First-principles data

- Ba3Sb2O7 (I4/mmm): HSE06 calculated band gap 0.00 eV
- Cs2KLaF6 (P21/c): r2SCAN calculated band gap 7.15 eV
- NbSc2N3 (Pnma): HSE06 calculated band gap 0.00 eV
- HgRbI (P4/nmm): r²SCAN+rVV10 calculated band gap 1.79 eV
- La2BC2 (I4/mmm): r2SCAN calculated band gap 0.00 eV
- InAlB2O6 (R-3): HSE06 calculated band gap 6.00 eV
- GaZn2La2 (Cmmm): r2SCAN calculated band gap 0.00 eV
- Ba4Zr3O10 (I4/mmm): GW (G₀W₀@r²SCAN) calculated band gap 5.22 eV